{"compound": "ordered Hf0.5Zr0.5O2", "space_group": "Pc, monoclinic", "system": "Si_{Hf}–Sc_{Hf} center, polar orthorhombic polymorph, (001) planes occupied alternately by hafnium and zirconium, defect with net charge 0, electron spin 1/2 and symmetry close to C1", "method": "DD-PBE0 on HSE06 geometries", "remark": "a lower, rearranged state exists", "total hafnium spin population [electrons]": 0.00, "total oxygen spin population [electrons]": 1.02, "total scandium spin population [electrons]": 0.00, "total silicon spin population [electrons]": -0.01, "total zirconium spin population [electrons]": -0.01}
{"compound": "hafnon (HfSiO4)", "system": "Sb_{Hf} defect, spin-1/2 center with net charge -2 and nearly D_2d geometry", "method": "HSE06", "remark": "this charge is never the stable one", "total hafnium spin population [electrons]": 0.07, "total oxygen spin population [electrons]": 0.43, "total antimony spin population [electrons]": 0.48, "total silicon spin population [electrons]": 0.03}
{"compound": "monoclinic HfO2", "system": "N_{i}–Sn_{Hf} center, charge state 0, total spin 1/2, approximate point group C1", "method": "r2SCAN on HSE06 geometries", "total hafnium spin population [electrons]": 0.03, "total nitrogen spin population [electrons]": 0.53, "total oxygen spin population [electrons]": 0.45, "total tin spin population [electrons]": 0.00}
{"compound": "quartz (SiO2)", "space_group": "P3_221, trigonal", "system": "S_{O}–Hf_{Si} center, charge state -1, total spin 1/2, approximate point group C1", "method": "DD-PBE0 on HSE06 geometries", "remark": "this charge is never the stable one", "total hafnium spin population [electrons]": 0.43, "total oxygen spin population [electrons]": 0.24, "total sulfur spin population [electrons]": 0.12, "total silicon spin population [electrons]": 0.21}